First-principles data

r²SCAN gives Sc₂Cr₃Si₄ (P4₁2₁2) a shear modulus of elasticity of 103 GPa, a Young's modulus of elasticity of 235 GPa, a Poisson's coefficient ν of 0.14, a density of 4.56 g/cc, a modulus of hydrostatic compression of 109 GPa and an A^U of 0.11.